1. chalcopyrite InGaSb2, (110) facet, film thickness 8.9 Å: r²SCAN ionization energy 4.77 eV